Computed values

Compound & Functional & Remark & Result & measured \\
\hline
film of Zr2Si on GaAs(001) & r2SCAN with HSE06 band edges & this method failed its lab check & n-type barrier height 0.41 eV; p-type barrier height 0.81 eV & - \\
film of V3B2 on GaN(0001) & r2SCAN with HSE06 band edges & this method failed its lab check & n-type barrier height 1.17 eV; p-type barrier height 1.98 eV & - \\
a-Al0.9Ga0.1O1.5/4H-SiC & r2SCAN with hybrid band edges & a learned potential made the glass; this method failed a lab check: barrier for electrons & ΔEc (insulator relative to the semiconductor) 0.46 eV & - \\
Pm-3m TbMg(110) on Pnma GdScO3(100) & r2SCAN+rVV10 with HSE06 band edges & this method failed a lab check: a barrier's change between two metals on one substrate; 4f levels left out & n-type barrier height 1.63 eV; p-type barrier height 4.65 eV & - \\
Sb(0001) [R-3m]/Mg2Si(111) [Fm-3m] interface & r2SCAN+rVV10 with HSE06 band edges & this method failed a lab check: a barrier's change between two metals on one substrate & n-type barrier height 0.46 eV; p-type barrier height 0.08 eV & - \\
Ti2AlC on BAs(110) & r2SCAN with HSE06 band edges & this method failed a lab check: a barrier's change between two contacts on one III–V crystal; this method failed a lab check: a barrier's change between two nitrides or other such compounds on Si or Ge & n-type barrier height 1.26 eV; p-type barrier height 0.50 eV & - \\
Ni2Ge on diamond(001) & r2SCAN with HSE06 band edges & this method failed its lab check & n-type barrier height 4.67 eV; p-type barrier height 0.62 eV & - \\
LiTaO3(10−10) covered by Nb(110) & r2SCAN+rVV10 with HSE06 band edges & - & n-type barrier height 0.83 eV & - \\
ThTe(110) [Pm-3m]/Zn2V2O7(021) [C2/m] interface & r2SCAN+rVV10 with HSE06 band edges & this method failed a lab check: a barrier's change between two metals on one substrate & n-type barrier height 0.22 eV; p-type barrier height 3.23 eV & - \\
film of Ir2Si on Si(111), with interfacial Ga & r2SCAN with HSE06 band edges & this method failed its lab check & n-type barrier height 0.82 eV; p-type barrier height 0.30 eV & - \\
PbWO4(001) covered by Ru(0001) & r2SCAN+rVV10 with HSE06 band edges & - & n-type barrier height 1.81 eV & - \\
film of NbPt2 on GaN(000-1) & r2SCAN with HSE06 band edges & this method failed its lab check & n-type barrier height 1.01 eV; p-type barrier height 2.14 eV & - \\
Zr3Si2 on Si(001), with segregated Be & r2SCAN with HSE06 band edges & this method failed its lab check & n-type barrier height 0.35 eV; p-type barrier height 0.76 eV & - \\
film of Mg on GaN(10-10) & r2SCAN with HSE06 band edges & this method failed its lab check & n-type barrier height 1.86 eV; p-type barrier height 1.30 eV & Mg on GaN: Schottky barrier for electrons 0.77 eV (ion sputtered and annealed surface, XPS), Schottky barrier for holes 1.92 eV (ion sputtered and annealed surface, XPS) \\
Al(111) [Fm-3m]/Ag2SeO4(001) [Fddd] interface & r2SCAN+rVV10 with HSE06 band edges & this method failed a lab check: a barrier's change between two metals on one substrate & n-type barrier height 0.66 eV; p-type barrier height 1.38 eV & - \\
Cr(110) on GaN(11−20) (wurtzite structure) & r2SCAN+rVV10 with HSE06 band edges & - & n-type barrier height 0.94 eV & Cr on GaN: Schottky barrier for electrons 0.39 eV (film, as-grown surface) \\